Calculations on cubic Ti (space group #225) with DFT-r2SCAN (remark: doubtful: it includes the strain energy of another functional's geometry) yield an energy relative to the bcc structure of -71.61 meV/atom.